DFT results

Compound  Symmetry  System  Method  Remark  Surface energy γ [J/m²]
(11-21) intermetallic LuCo3Be2 surface  P6/mmm, no. 191  -  r²SCAN  -  2.31
(010) AsSe3Te surface  P2_1/m, no. 11  -  r2SCAN+rVV10  perhaps lowered by a distortion  0.14
(111) AuFHgSe surface  Pmma, no. 51  -  r²SCAN  perhaps lowered by a distortion  0.12
ScAlO3 perovskite  Pnma  (120) surface  r²SCAN  -  1.86
strontium copper arsenide (SrCu4As2)  R-3m, no. 166  (10-17) facet  r2SCAN+rVV10  -  1.02
cesium sodium phosphide (CsNa2P)  Pmmn, no. 59  (111) facet  r²SCAN  -  0.29
Pt3Au2  R-3m  (01-12) surface  r²SCAN  perhaps lowered by a distortion  1.37
strontium iridium oxide (Sr2IrO4)  I4/mmm, no. 139  (100) facet  r²SCAN  -  1.04
(011) intermetallic Mn3Fe13 surface  Amm2, no. 38  -  r²SCAN  -  2.26
cesium rubidium telluride (Cs2RbTe3)  C2/m, no. 12  (021) facet  r²SCAN  perhaps lowered by a distortion  0.14
VPd3  Pm-3m  (111) surface  r²SCAN  -  1.58
yttrium silver antimonide (YAgSb2)  P4/nmm, no. 129  (113) facet  r²SCAN  -  0.81
(010) B8O surface  Cm, no. 8  -  r²SCAN  -  2.79
silver bismuth fluoride (Ag6BiF12)  R-3, no. 148  (14-50) facet  r²SCAN  -  0.34
(001) ordered SnTe0.5S0.5 surface  P2_1/m, no. 11  -  r2SCAN+rVV10  -  0.23
hafnium indium oxide (Hf3InO)  Cmcm, no. 63  (010) facet  r²SCAN  -  1.61
Zr2TiN2  C2/m  (010) surface  r²SCAN  -  1.69
brownmillerite Sr2In2O5  Ima2  (010) surface  GGA-PBEsol  -  1.02
(100) As4GeO12 surface  Pbcn, no. 60  -  r²SCAN  -  0.53
lithium erbium germanide (LiEr4Ge4)  Pnma, no. 62  (120) facet  r²SCAN  -  1.22
strontium magnesium uranium nitride (SrMg2UN4)  I-42m, no. 121  (101) facet  r²SCAN  may be polar  1.23
thorium cadmium carbide (Th3Cd2C)  P4_132, no. 213  (111) facet  r²SCAN  -  1.07
(110) antifluorite K2O surface  -  -  r2SCAN+rVV10  -  0.42
(112) NiO6Sr2Te surface  I4/m, no. 87  -  r2SCAN+U  perhaps lowered by a distortion  1.27
HoRh3Ge7  R-3c  (10-10) surface  r2SCAN+rVV10  -  1.43
scandium hafnium silicide (ScHf5Si4)  Amm2, no. 38  (012) facet  r²SCAN  -  2.18
(100) Ce4FN3 surface  Cmmm, no. 65  -  r²SCAN  -  1.24
(11-20) ordered Hg0.8Zn0.2Te surface  R3m, no. 160  -  r2SCAN+rVV10  -  0.27
BaBiBS4  P-1  (001) surface  r²SCAN  -  0.16
(110) intermetallic Mn8Ir surface  I4/mmm, no. 139  -  r²SCAN  -  1.85
rubidium copper oxide (Rb3CuO2)  P4_12_12, no. 92  (102) facet  r²SCAN  -  0.35
(221) B2 CoZr surface  -  -  r²SCAN  -  2.21